{"formula": "SiGe₄C", "sg": "P3m1, no. 156", "case": "[11̄00] axis strained uniaxially by +1.5%", "xc": "r2SCAN", "volume [Å³/atom]": 18.9}